PBE+U run on K3NaCo2F8 in P-3m1 finished: unit-cell parameter a = 6.064 angstrom, c = 7.673 angstrom
TPSS run on Cs2HfBr3I3 in R3m finished: cell volume per atom = 45.5 Å3/atom
MACE-MPA-0 (machine-learned potential) run on Mn3Ag2Zn5 in P4/mmm finished: cell volume per atom = 14.6 Å3/atom
PBEsol run on CsCl-type ZnAg finished: bulk modulus = 116 GPa
PBE+D3(BJ) run on LiVNBr in P-6m2 finished: electronic density of states near the Fermi level (within about 0.2 eV) = 0.420 states/eV per atom, degree of spin polarisation around E_F = -3.86 %, maximum local spin moment = 0.804 Bohr magnetons
PBE run on Ta3SiC4 in P-43m (remark: doubtful: it includes the strain energy of another functional's geometry) finished: formation energy = 0.10 eV per atom
PBEsol run on TaWTi6C8 in P2/m, -2.25% strain applied along the [010] axis finished: longest C bond length in the first coordination shell = 2.190 angstrom, mean ε_trans = 0.496 %
PW91 run on TiGe in P63/mmc finished: cell volume per atom = 21.6 Å3/atom
MACE-MPA-0 (machine-learned potential) run on SnGe2O6 in C2, C2 order with 33% unlike pairs finished: total energy with respect to the C2 configuration with 67% unlike-atom pairs = 10.66 meV/atom
r2SCAN run on Na3Mn2TaO6 in Fddd finished: net magnetization = 0.00 Bohr magnetons per atom
LDA run on Ag2Na2PF in P4mm, at 10 GPa finished: unit-cell parameter a = 3.636 angstrom, c = 6.553 angstrom, D_calc = 5.974 g/cm³, average nearest-neighbour interatomic distance = 2.253 angstrom, average distance from the Na site to its 12 nearest neighbors = 2.661 angstrom
HSE06@PBE run on NaInTe2 in I4/mcm, pressurized to 0.5 GPa finished: calculated direct band gap = 1.476 eV
LDA run on Ca2LaCP in P4mm, at 4 GPa finished: electronic density of states near the Fermi level (within about 0.2 eV) = 0.282 states/eV per atom
WC run on rutile titanium dioxide, biaxially strained by -1.5% in the (100) plane finished: calculated direct band gap = 1.909 eV [measured: unstrained TiO2 (rutile, P42/mnm): smallest direct gap 3.2 eV]
rev-vdW-DF2 run on Cd3F2Br4 in I4/mmm, biaxially strained by +2.4% in the (001) plane finished: calculated direct band gap = 1.628 eV
PBEsol run on MnWSn in P63/mmc finished: formation energy = 0.69 eV per atom
r2SCAN run on Gd3AlC in Pm-3m, under biaxial strain of +1% in the (001) plane, other dimensions fixed finished: maximum local spin moment = 6.829 Bohr magnetons
PET-OMat-S (machine-learned potential) run on Nb3Ru2Al7 in Fmmm (remark: without LO-TO splitting) finished: top zone-centre optical mode = 358 cm-1
PET-OMat-S+D3(BJ) (machine-learned potential) run on CsKH2F4 in I422, under biaxial strain of +2.4% in the (001) plane, other dimensions fixed finished: E_strained − E_unstrained = 3.366 meV/atom, mean in-plane stress (negative in compression) = 1.293 GPa
LDA run on Zn5S4Se in I-4m2, +2.4% biaxial strain in the (001) plane finished: average electron effective mass = 0.13 m_0
r2SCAN run on B1 lithium chloride, +1% strain applied along the [111] axis finished: E_strained − E_unstrained = 0.123 meV/atom, uniaxial tensile stress (negative in compression) = 0.645 GPa
PBE run on NbOBrI, 2D sheet, in-plane strain: +3%, biaxial finished: E_strained − E_unstrained = 12.64 meV/atom, average in-plane stress (tensile positive) = 1.789 N/m
LDA (VWN) run on LaAlO3 in Imma, +1.12% shear strain between [100] and [010] finished: calculated band gap E_g = 3.83 eV [measured: unstrained LaAlO3 (perovskite): band gap 5.6 eV (d-state bandgap)]
MACE-MPA-0 (machine-learned potential) run on Mg3Cd2Zn3O8 in P3m1, +3% strain applied along the [1-100] axis finished: E_strained − E_unstrained = 3.584 meV/atom, uniaxial tensile stress (negative in compression) = 2.934 GPa
PBE run on Te2V2O9 in Fdd2, biaxially strained by +1% in the (001) plane (remark: doubtful) finished: directionally averaged hole effective mass (harmonic mean) = 3.034 m_0
PBE+D3(BJ) run on NbPt2Se6 in C2/m, lattice parameters set to NbPt2S6 values finished: average nearest-neighbour interatomic distance = 2.520 angstrom, average distance from the Se site to its 3 nearest neighbors = 2.545 angstrom
rev-vdW-DF2 run on phosphorus trioxide (P2O3) in Fd-3m finished: ν (Hill average) = 0.246, polycrystalline P-wave velocity = 2.645 km s⁻¹, speed of sound (shear waves, polycrystal) = 1.534 km s⁻¹, Debye temperature (elastic) = 198.7 K
r2SCAN run on SnSb2Se2Te2 in R-3m, biaxially strained by -0.8% in the (0001) plane finished: perpendicular strain ε_⊥ along the (0001) normal = 1.012 %
SevenNet-l3i5 (machine-learned potential) run on RbLaSn2O6 in P4/mmm finished: formation energy = -2.09 eV per atom
EAM (force field) run on W2Al in P42/mnm, under biaxial strain of +1% in the (110) plane, other dimensions fixed finished: E_strained − E_unstrained = 6.004 meV/atom, mean in-plane stress (negative in compression) = 5.779 GPa
GFN1-xTB (tight binding) run on InGaAlAs3 in P3m1 finished: bulk modulus = 60 GPa
PBEsol run on AlBN2 in R3m, biaxially strained by -2% in the (0001) plane finished: cell volume per atom = 7.9 Å3/atom